First-principles data

1. RbCu2TaSe4 in Ama2: r2SCAN+rVV10 stiffness matrix element C11 47.3 GPa, stiffness matrix element C12 12.1 GPa, stiffness matrix element C13 13.0 GPa, stiffness matrix element C22 37.5 GPa, stiffness matrix element C23 16.9 GPa, stiffness matrix element C33 77.7 GPa
2. Cs3MgMn2Cl9 in R3m: r2SCAN+U+rVV10 5p orbital population per Cs atom (occupied states) 6.0, occupied Cs 5p band centre relative to the VBM -6.66 eV, 3d orbital population per Mn atom (occupied states) 5.2, occupied Mn 3d band centre relative to the VBM -2.77 eV, 3p orbital population per Cl atom (occupied states) 5.7, occupied Cl 3p band centre relative to the VBM -2.16 eV